DFT results

## SnSrN2 (I-42d), fixed CaSnN2 cell
DFT-HSE06 results
remark: without LO-TO splitting
maximum zone-center phonon frequency (no LO-TO splitting): 769 cm^-1

## orthorhombic Au<sub>3</sub>Fe (Pmmn, no. 59), cell parameters taken from TaAu<sub>3</sub>
DFT-PBEsol results
mean NN distance: 2.791 angstrom
average Fe-site bond length (12 nearest neighbors): 2.877 angstrom

## tetragonal InCdRh<sub>2</sub> (P4/mmm, no. 123)
DFT-HSE06 results
density of states N(E) averaged over approximately E<sub>F</sub> ± 0.2 eV: 0.300 states/eV per atom
avg. Fermi velocity v<sub>F</sub>: 6.865 10⁵ m/s
Voigt–Reuss–Hill shear modulus: 72.09 GPa
Young's modulus (Voigt–Reuss–Hill average): 187.9 GPa
C11: 224.4 GPa
C12: 130.1 GPa

## MnP-type VS, (001) plane strained biaxially by +1%, remaining dimensions unchanged
vdW-DF2 results
density of states N(E) averaged over approximately E<sub>F</sub> ± 0.2 eV: 0.760 states/eV per atom
E<sub>strain</sub>: 1.345 meV/atom
mean in-plane normal stress in the tension-positive convention: 2.023 GPa

## trigonal In<sub>2</sub>Cu<sub>3</sub>Ni (P-3m1, no. 164)
BLYP results
E<sub>f</sub>: 0.08 eV/atom

## 2H-Au, +0.5% strain applied along the [11-20] axis
DFT (LDA) results
density of states N(E) averaged over approximately E<sub>F</sub> ± 0.2 eV: 0.284 states/eV per atom
avg. Fermi velocity v<sub>F</sub>: 13.48 10⁵ m/s

## tetragonal Ru<sub>2</sub>YP<sub>2</sub> (I4/mmm, no. 139), cell parameters taken from ScRu<sub>2</sub>P<sub>2</sub>
DFT-HSE06 results
calculated bandgap energy: 0.00 eV

## orthorhombic MoYN<sub>3</sub> (Ama2, no. 40)
BLYP results
calculated bandgap energy: 0.97 eV